Simulation summary

DFT-PBE run on LiPSiZr [P4/nmm] finished: density of states within about 0.2 eV of the Fermi level = 0.177 states/eV per atom